First-principles data

When tin-site cadmium in rutile SnO2 in P42/mnm, #136 (charge -1, spin 1/2, about C2h symmetry, nucleus: Sn with 6 O at 2.06 to 2.07 Å, 4.21 Å from the atom with the most spin, mean of 4 alike) is calculated with HSE (remark: the isotropic part lacks core polarization), the principal ¹¹⁹Sn hyperfine value (smallest in size) is 17.1 MHz, the principal ¹¹⁹Sn hyperfine value (middle in size) is 17.5 MHz and the principal ¹¹⁹Sn hyperfine value (largest in size) is 17.9 MHz.